First-principles data

Crystal  Symmetry  System  Theory  Remark  Trap level Et − Ev (+5/+3) [eV]  Trap depth Ec − Et (+5/+3) [eV]  Trap level Et − Ev (+3/0) [eV]  Trap depth Ec − Et (+3/0) [eV]
wurtzite ZnO  P63mc  P on O's site  r2SCAN with HSE06 band edges  an unsure finite-size correction; the host's gap may be too narrow; this method missed its lab check  1.19  1.35  1.45  1.10